Calculations on the (11-20) surface plane of Ba$_2$ZnAl (R3m, no. 160) (slab thickness = 6.7 Å) with r2SCAN yield an average nearest-neighbor distance ⟨d$_{NN}$⟩ of 2.969 angstrom, a distance between the top and bottom atomic planes of the slab of 4.887 angstrom and a shortest nearest-neighbor distance of 2.495 angstrom.

With r2SCAN, we obtain for the (100) surface plane of Ta$_3$NbP$_4$ (Imm2, no. 44) (slab thickness = 6.6 Å) an average nearest-neighbor distance ⟨d$_{NN}$⟩ of 2.465 angstrom, a distance between the top and bottom atomic planes of the slab of 5.456 angstrom and a shortest nearest-neighbor distance of 2.433 angstrom.

Calculations on an atomically thin sheet of Ga$_6$Te$_3$SeS$_2$ (Cm, no. 8) (2 layers thick) with r²SCAN+D3(BJ) yield an average nearest-neighbor distance ⟨d$_{NN}$⟩ of 2.450 angstrom, a thickness excluding van der Waals radii of 12.83 angstrom and a mean interlayer d-spacing of 7.464 angstrom.

Calculations on the (110) surface plane of InGaAsSb (P4mm, no. 99) (slab thickness = 8.1 Å) with r2SCAN yield an average nearest-neighbor distance ⟨d$_{NN}$⟩ of 2.591 angstrom, a distance between the top and bottom atomic planes of the slab of 5.682 angstrom and a shortest nearest-neighbor distance of 2.502 angstrom.

With r2SCAN, we obtain for the (100) surface plane of Ca$_6$AuZn$_5$ (Cmmm, no. 65) (slab thickness = 7.7 Å) an average nearest-neighbor distance ⟨d$_{NN}$⟩ of 3.057 angstrom, a distance between the top and bottom atomic planes of the slab of 5.191 angstrom and a shortest nearest-neighbor distance of 2.939 angstrom.

Calculations on an atomically thin sheet of Zr$_4$S$_5$SeTe$_2$ (Pm, no. 6) (2 layers thick) with r²SCAN+D3(BJ) yield an average nearest-neighbor distance ⟨d$_{NN}$⟩ of 2.614 angstrom, a thickness excluding van der Waals radii of 9.973 angstrom and a mean interlayer d-spacing of 6.415 angstrom.

With PBEsol, we obtain for the (100) surface plane of LiAs (P2$_1$/c, no. 14) (slab thickness = 10.2 Å) an average nearest-neighbor distance ⟨d$_{NN}$⟩ of 2.566 angstrom, a distance between the top and bottom atomic planes of the slab of 7.667 angstrom and a shortest nearest-neighbor distance of 2.480 angstrom.

Calculations on a film with its surfaces parallel to the (101) planes of Sc$_2$ZrGa$_2$ (around 12 Å in thickness, indices relative to the ordered structure's axes, outermost Ga exchanged for Al) with PBEsol yield an average nearest-neighbor distance ⟨d$_{NN}$⟩ of 2.749 angstrom, a thickness excluding van der Waals radii of 11.47 angstrom and a first-neighbor distance from a substitutional site to the film's host atoms of 2.581 angstrom.

With HSE06, we obtain for the (100) surface of Hg2Zn3S4Se (I-4m2) (3.9 Å film) an average nearest-neighbor distance ⟨d$_{NN}$⟩ of 2.323 angstrom, a distance between the top and bottom atomic planes of the slab of 2.604 angstrom and a shortest nearest-neighbor distance of 2.255 angstrom.

Calculations on the (110) surface plane of BaZnIn$_4$ (Cmcm, no. 63) (slab thickness = 4.5 Å) with r2SCAN yield an average nearest-neighbor distance ⟨d$_{NN}$⟩ of 2.930 angstrom, a distance between the top and bottom atomic planes of the slab of 3.432 angstrom and a shortest nearest-neighbor distance of 2.740 angstrom.

Calculations on the (10-10) surface plane of CsIBr$_2$ (R-3m, no. 166) (slab thickness = 11.1 Å) with HSE06 yield an average nearest-neighbor distance ⟨d$_{NN}$⟩ of 2.952 angstrom, a distance between the top and bottom atomic planes of the slab of 9.798 angstrom and a shortest nearest-neighbor distance of 2.631 angstrom.

Calculations on the (010) surface plane of TiPt (Pnma, no. 62) (slab thickness = 8.9 Å) with PBEsol yield an average nearest-neighbor distance ⟨d$_{NN}$⟩ of 2.569 angstrom, a distance between the top and bottom atomic planes of the slab of 6.573 angstrom and a shortest nearest-neighbor distance of 2.525 angstrom.

Calculations on the (010) surface plane of Pb$_6$Se$_5$Te (C2/m, no. 12) (slab thickness = 6.5 Å) with r2SCAN yield an average nearest-neighbor distance ⟨d$_{NN}$⟩ of 3.024 angstrom, a distance between the top and bottom atomic planes of the slab of 4.269 angstrom and a shortest nearest-neighbor distance of 2.992 angstrom.

Calculations on the (100) surface of HfWTi2O8 (Cmmm) (9.9 Å film) with r2SCAN yield an average nearest-neighbor distance ⟨d$_{NN}$⟩ of 1.914 angstrom, a distance between the top and bottom atomic planes of the slab of 9.176 angstrom and a shortest nearest-neighbor distance of 1.750 angstrom.

With r2SCAN, we obtain for the (010) surface plane of La$_3$Ga$_3$Ge (Imm2, no. 44) (slab thickness = 6.6 Å) an average nearest-neighbor distance ⟨d$_{NN}$⟩ of 2.788 angstrom, a distance between the top and bottom atomic planes of the slab of 4.471 angstrom and a shortest nearest-neighbor distance of 2.478 angstrom.

Calculations on the (11-20) surface of Ti4GaSn (P-6m2) (4.6 Å film) with r2SCAN yield an average nearest-neighbor distance ⟨d$_{NN}$⟩ of 2.731 angstrom, a distance between the top and bottom atomic planes of the slab of 3.174 angstrom and a shortest nearest-neighbor distance of 2.694 angstrom.

With r2SCAN, we obtain for the (110) surface plane of Fe$_6$Co (I4/mmm, no. 139) (slab thickness = 7.9 Å) an average nearest-neighbor distance ⟨d$_{NN}$⟩ of 2.423 angstrom, a distance between the top and bottom atomic planes of the slab of 6.042 angstrom and a shortest nearest-neighbor distance of 2.378 angstrom.

With PBEsol, we obtain for the (101) surface of La4PdNi (P4/mcc) (4.7 Å film) an average nearest-neighbor distance ⟨d$_{NN}$⟩ of 2.754 angstrom, a distance between the top and bottom atomic planes of the slab of 3.362 angstrom and a shortest nearest-neighbor distance of 2.601 angstrom.

Calculations on the (010) surface plane of NbNiGe (Pnma, no. 62) (slab thickness = 7.5 Å) with r2SCAN yield an average nearest-neighbor distance ⟨d$_{NN}$⟩ of 2.410 angstrom, a distance between the top and bottom atomic planes of the slab of 6.059 angstrom and a shortest nearest-neighbor distance of 2.283 angstrom.

Calculations on the (11-20) surface plane of FrKCl$_2$ (R-3m, no. 166) (slab thickness = 4.7 Å) with HSE06 yield an average nearest-neighbor distance ⟨d$_{NN}$⟩ of 3.083 angstrom, a distance between the top and bottom atomic planes of the slab of 2.740 angstrom and a shortest nearest-neighbor distance of 2.990 angstrom.

With r2SCAN, we obtain for the (100) surface of Nb2Ni (I4/mcm) (12.3 Å film) an average nearest-neighbor distance ⟨d$_{NN}$⟩ of 2.540 angstrom, a distance between the top and bottom atomic planes of the slab of 10.73 angstrom and a shortest nearest-neighbor distance of 2.427 angstrom.

Calculations on the (110) surface plane of Ce$_2$Si$_7$ (Cmmm, no. 65) (slab thickness = 11.4 Å) with r2SCAN yield an average nearest-neighbor distance ⟨d$_{NN}$⟩ of 2.600 angstrom, a distance between the top and bottom atomic planes of the slab of 10.76 angstrom and a shortest nearest-neighbor distance of 2.395 angstrom.

Calculations on the (110) surface of CoCr2Se4 (C2/m) (10.2 Å film) with r2SCAN yield an average nearest-neighbor distance ⟨d$_{NN}$⟩ of 2.433 angstrom, a distance between the top and bottom atomic planes of the slab of 9.429 angstrom and a shortest nearest-neighbor distance of 2.392 angstrom.

Calculations on the (0001) surface plane of Sc$_3$S$_2$ (R-3c, no. 167) (slab thickness = 5.8 Å) with r2SCAN yield an average nearest-neighbor distance ⟨d$_{NN}$⟩ of 2.502 angstrom, a distance between the top and bottom atomic planes of the slab of 5.746 angstrom and a shortest nearest-neighbor distance of 2.498 angstrom.

Calculations on the (11-20) surface plane of TiMo$_2$SiC$_4$ (P3m1, no. 156) (slab thickness = 5.0 Å) with r2SCAN yield an average nearest-neighbor distance ⟨d$_{NN}$⟩ of 1.895 angstrom, a distance between the top and bottom atomic planes of the slab of 3.628 angstrom and a shortest nearest-neighbor distance of 1.800 angstrom.

Calculations on the (10-10) surface of Pt2Ga2Al (P-3m1) (11.0 Å film) with r2SCAN yield an average nearest-neighbor distance ⟨d$_{NN}$⟩ of 2.493 angstrom, a distance between the top and bottom atomic planes of the slab of 9.815 angstrom and a shortest nearest-neighbor distance of 2.448 angstrom.

Calculations on an atomically thin sheet of TiSTe (R-3m, no. 166) (3 layers thick) with r²SCAN+D3(BJ) yield an average nearest-neighbor distance ⟨d$_{NN}$⟩ of 2.528 angstrom, a thickness excluding van der Waals radii of 15.80 angstrom and a mean interlayer d-spacing of 6.362 angstrom.

Calculations on the (001) surface plane of TiVO$_4$ (C2/m, no. 12) (slab thickness = 18.5 Å) with HSE06 yield an average nearest-neighbor distance ⟨d$_{NN}$⟩ of 1.802 angstrom, a distance between the top and bottom atomic planes of the slab of 18.46 angstrom and a shortest nearest-neighbor distance of 1.553 angstrom.

With PBEsol, we obtain for a film with its surfaces parallel to the (100) planes of AlB$_2$P$_2$As (around 9 Å in thickness, indices relative to the ordered structure's axes, outermost As exchanged for N) an average nearest-neighbor distance ⟨d$_{NN}$⟩ of 1.977 angstrom, a thickness excluding van der Waals radii of 7.402 angstrom and a first-neighbor distance from a substitutional site to the film's host atoms of 1.495 angstrom.

With r2SCAN, we obtain for the (110) surface of TaPtAl (F-43m) (14.9 Å film) an average nearest-neighbor distance ⟨d$_{NN}$⟩ of 2.566 angstrom, a distance between the top and bottom atomic planes of the slab of 12.76 angstrom and a shortest nearest-neighbor distance of 2.461 angstrom.

With r2SCAN, we obtain for the (100) surface plane of HfAu$_5$ (C2/m, no. 12) (slab thickness = 17.6 Å) an average nearest-neighbor distance ⟨d$_{NN}$⟩ of 2.844 angstrom, a distance between the top and bottom atomic planes of the slab of 16.19 angstrom and a shortest nearest-neighbor distance of 2.797 angstrom.

Calculations on the (100) surface plane of zircon LuVO$_4$ (slab thickness = 3.5 Å) with HSE06 yield an average nearest-neighbor distance ⟨d$_{NN}$⟩ of 1.786 angstrom, a distance between the top and bottom atomic planes of the slab of 2.493 angstrom and a shortest nearest-neighbor distance of 1.676 angstrom.